DFT results

HSEsol gives a sheet of H3OBr [R3m] (3 layers) (remark: doubtful) an ionization potential of 8.4 eV. HSE06 hybrid DFT gives Re at the Fe position in beryllium iron silicide Be4FeSi [F-43m] (12.5% Re) a calculated widest gap near the Fermi level of 1.096 eV and a calculated gap between filled and empty levels of 0.000 eV. DFT (PBEsol) predicts that the (001) facet of Ti-Pt-Zn compound TiPt2Zn2 [C2/m] (4.4 Å film) has a work function of 4.5 eV. r2SCAN+rVV10 gives the Pt-Ni compound PtNi6 [R-3] a density of states within about 0.4 eV of the Fermi level of 1.153 states/eV per atom, a spin polarisation near the Fermi level of -75.04 % and a largest spin moment on one atom of 0.824 μB. r2SCAN meta-GGA predicts that Y substituting for Sc (site 1 of 3) in Sc5SiS5 [C2/m] (1 in 20) has a lattice constant a of 11.83 Å, a lattice constant b of 5.274 Å, a lattice constant c of 7.433 Å, a mean distance from the doped site to its 6 nearest neighbours of 2.718 Å and a change in volume per atom of 1.195 %. HISS predicts that the (11-20) surface of Tl2CrF6 [P-3m1] (8.7 Å film) has a net magnetic moment of 0.2 μB per atom. r2SCAN meta-GGA predicts that a neutral Pd vacancy (next to 4 Ni and 8 Pd) in Pd6NiAg [P4/mmm] (32-atom cell, from the pure elements) has a formation energy of 1.1 eV. DFT (PBEsol) gives the (001) facet of titanium tantalum germanide TiTaGe [I4/mmm] (7.1 Å film) a work function of 3.8 eV. optB88-vdW gives Cd3Zn2Se2Te3 [Imm2] a calculated smallest direct gap of 0.531 eV. DD-r2SCANH gives Sn substituting for P in Sr2P2O7 [C2/m] (16.7% Sn) (remark: doubtful) a calculated widest gap near the Fermi level of 5.480 eV. vdW-DF2 predicts that the (100) facet of Ca-Cu-Ga compound Ca2Cu2Ga [C2/c] (13.7 Å film) (remark: doubtful: it includes the strain energy of another functional's geometry) has a surface energy of 0.6 J/m². r2SCAN meta-GGA predicts that the Fe-Co-Al compound Fe5Co6Al [Immm] has a net magnetic moment of 2.1 μB per atom. rev-vdW-DF2 predicts that the (010) surface of Pb5STe4 [C2/m] (4.5 Å film) has an ionization potential of 4.5 eV. r2SCAN meta-GGA gives the (001) facet of Ca-Mg-In compound Ca3Mg2In2 [Immm] (10.5 Å film) a surface energy of 0.6 J/m². HSE06 hybrid DFT predicts that Cu2B2S2TeSe [C2] has a mean distance from Se to its 2 nearest neighbours of 2.087 Å and a mean distance from Te to its 2 nearest neighbours of 2.258 Å. PBEsol+DMFT predicts that the Ti-Fe-Sn compound TiFe6Sn6 [P6/mmm] (remark: not the ground state) has a largest lasting moment of a d shell in the paramagnet of 1.652 μB and a largest instantaneous moment of a d shell of 2.239 μB. r2SCAN meta-GGA predicts that Si at the Cu position in bismuth cuprate (Bi2CuO4) [P4/ncc] (1 in 4) (remark: not the ground state) has a net spin moment of the cell of 1 μB and a largest spin moment on one atom of 0.511 μB. MACE-MPA-0 (machine-learned potential) predicts that La4Ag2O [I4/mmm] has a shear modulus (Hill average) of 17.63 GPa, a Young's modulus (Hill average) of 47.65 GPa, an elastic constant C11 of 80.13 GPa, an elastic constant C12 of 44.07 GPa, an elastic constant C13 of 39.77 GPa and an elastic constant C33 of 74.59 GPa. DFT (PBEsol) predicts that the (001) facet of gadolinium ruthenium oxide GdRuO4 [P2_1/c] (3.6 Å film) (remark: not the ground state) has a mean distance to the nearest neighbour of 1.910 Å, a distance between the film's outermost nuclei of 3.159 Å and a shortest distance between two atoms of 1.795 Å. r2SCAN+rVV10 predicts that a sheet of CoC4N2H4Cl2 [Cmmm] (3 layers) (remark: doubtful: the cells may be in different spin or electronic states, so their differences needn't come from the stated change) has a cleavage energy of 0.2 J/m². HSE06 hybrid DFT predicts that a (0001) film of Ti-W compound Ti3W4 (about 13 Å thick ({111} on the underlying cubic axes), with Re for the outermost W) has a calculated band gap of 0.0 eV. PET-OMat-S (machine-learned potential) gives W at the Cr position (site 1 of 2) in trichromium dicarbide (Cr3C2) [Cmcm] (1 in 18) a substitution energy of 0.8 eV. DFT (PBEsol) predicts that the (010) surface of CdZn2Te3 [Imm2] (13.2 Å film) has a calculated band gap of 1.4 eV. DFT (PBEsol) predicts that Ca2LaTaO6 [C2/m] (remark: without LO-TO splitting) has a highest zone-center phonon frequency of 762 cm⁻¹.